Calculated properties

When monoclinic CsV3[BP2O8(OH)2]2·2H2O in C2/m is calculated with r2SCAN+U shifted to the HSE06 gap, the absorption threshold for vertical transitions at α = 1 μm⁻¹ is 2.97 eV, the theoretical E_onset − E_g is 0.02 eV, the absorption threshold for vertical transitions at α = 10 μm⁻¹ is 5.53 eV, the direct optical absorption coefficient α at λ = 589 nm is 0.00 per μm and the limiting efficiency of a 0.5-micrometre-thick solar cell based on the direct absorption spectrum is 2.2 %.

We ran r2SCAN shifted to the HSE06 gap on triclinic AcNpO6H2 in P-1 and found that its absorption threshold for vertical transitions at α = 1 μm⁻¹ is 3.42 eV, its theoretical E_onset − E_g is 0.21 eV, its absorption threshold for vertical transitions at α = 10 μm⁻¹ is 4.33 eV, its direct optical absorption coefficient α at λ = 589 nm is 0.00 per μm and its limiting efficiency of a 0.5-micrometre-thick solar cell based on the direct absorption spectrum is 1.3 %.

We ran r2SCAN shifted to the HSE06 gap on monoclinic ScCa2SbO6 in C2/m and found that its absorption threshold for vertical transitions at α = 1 μm⁻¹ is 6.32 eV, its theoretical E_onset − E_g is 0.79 eV, its absorption threshold for vertical transitions at α = 10 μm⁻¹ is 6.55 eV, its direct optical absorption coefficient α at λ = 589 nm is 0.00 per μm and its limiting efficiency of a 0.5-micrometre-thick solar cell based on the direct absorption spectrum is 0.0 %.

We ran r2SCAN shifted to the HSE06 gap on orthorhombic Al2MgS4 in Pnma and found that its absorption threshold for vertical transitions at α = 1 μm⁻¹ is 4.60 eV, its theoretical E_onset − E_g is 0.54 eV, its absorption threshold for vertical transitions at α = 10 μm⁻¹ is 5.17 eV, its direct optical absorption coefficient α at λ = 589 nm is 0.00 per μm and its limiting efficiency of a 0.5-micrometre-thick solar cell based on the direct absorption spectrum is 0.0 %.